compound & space group & theory & remark & ΔH_mix relative to CoSi2 (Fm-3m) and CoGe2 (Fm-3m) [meV/atom] \\
\hline
ordered CoSi0.75Ge1.25 & P-43m & optB88-vdW & doubtful: it includes the strain energy of another functional's geometry & 44.19 \\